Computed values

According to rVV10+SOC, NbVS₂Se₂ (P3̄m1, #164) has a DOS within ~0.2 eV of EF of 0.617 states/eV per atom, a maximum atom-resolved spin moment of 0.819 Bohr magnetons and a largest single-atom μ_orb (magnitude) of 0.010 Bohr magnetons.
At the DFT (PBEsol) level, Ti₂NbNi₃ (Amm2, #38) shows a DOS within ~0.2 eV of EF of 0.917 states/eV per atom.
According to DFT-LDA, Fe₅Al₃ (Cmmm, #65) (uniaxial [001] strain of +1.5%) has a DOS within ~0.2 eV of EF of 0.928 states/eV per atom, a degree of spin polarisation around EF of -30.64 %, a maximum atom-resolved spin moment of 1.952 Bohr magnetons, a total energy per atom referenced to zero strain of 2.602 meV per atom and a uniaxial tensile stress (negative in compression) of 5.031 GPa.
According to WC, Cu₃Sn (P6₃/mmc, #194) (remark: doubtful) has a DOS within ~0.2 eV of EF of 0.274 states/eV per atom.
According to r2SCAN+D3(BJ), Hf₂ZrSe₃Te₃ (P3m1, #156) has a DOS within ~0.2 eV of EF of 0.160 states/eV per atom.
At the DFT (PBEsol) level, MnFeZn4 (Immm) (+1.12% shear strain between [100] and [001]) shows a DOS within ~0.2 eV of EF of 0.557 states/eV per atom, a degree of spin polarisation around EF of -43.03 %, a maximum atom-resolved spin moment of 3.178 Bohr magnetons, a total energy per atom referenced to zero strain of 0.327 meV per atom and a shear component of the stress tensor of 0.710 GPa.
According to r2SCAN+D3(BJ), ReSSe (Cm, #8) has a DOS within ~0.2 eV of EF of 0.247 states/eV per atom.
According to optB86b-vdW, VCo₇ (P6̄m2, #187) (remark: doubtful) has a DOS within ~0.2 eV of EF of 0.997 states/eV per atom, a degree of spin polarisation around EF of -50.33 % and a maximum atom-resolved spin moment of 1.489 Bohr magnetons.
According to DFT (PBEsol), MnCoB2 (Pmc21) (at 4 GPa) has a DOS within ~0.2 eV of EF of 0.651 states/eV per atom, a degree of spin polarisation around EF of -35.86 %, a maximum atom-resolved spin moment of 1.587 Bohr magnetons, a magneto-crystalline anisotropy energy per atom (positive values indicate an easy axis) of 0.000 meV per atom, a uniaxial magnetocrystalline anisotropy constant Ku (positive for easy axis) of 0.007 MJ/m³ and a local orbital moment on the most magnetic species of 0.009 Bohr magnetons.
At the vdW-DF2 level, Nb3In (P4/mmm) shows a DOS within ~0.2 eV of EF of 0.727 states/eV per atom, a Hill-averaged shear modulus GH of 48.32 GPa, a Hill-averaged Young's modulus of 127.7 GPa, an elastic stiffness constant C11 of 185.2 GPa, an elastic stiffness constant C12 of 103.1 GPa and an elastic stiffness constant C13 of 91.77 GPa.
At the hybrid DFT (HSE06) level, Ba2MgAgAl4 (C2/m) (-0.8% uniaxial strain along [010]) shows a DOS within ~0.2 eV of EF of 0.484 states/eV per atom, a total energy per atom referenced to zero strain of 0.442 meV per atom and a uniaxial tensile stress (negative in compression) of -0.545 GPa.
According to DFT (PBEsol), Rb2HgF6 (Fm-3m) (+1.6% uniaxial strain along [001], other dimensions held) (remark: doubtful: the average over energy may be far from the value at the Fermi level itself, and can even change the other way) has a DOS within ~0.2 eV of EF of 0.994 states/eV per atom.